With ωB97M-V/SMD//B3LYP-D4, we obtain for the transition state in the aqueous cleavage of the As-O bond of As(OH)2-OAs(OH)2 (a cluster model of the native oxide of a III-V compound of As) by HF (3 further explicit waters, etchant at 1 mol/L, direct path with no adduct; at this point: As-F forms, As-O breaks and 4 H transfers) a As-O Wiberg bond order (bond to the leaving group) of 0.63, an intrinsic atomic orbital charge on the central As of 1.34 e, an intrinsic atomic orbital charge on the leaving O of -0.89 e and a As-F Wiberg bond order (forming bond) of 0.24.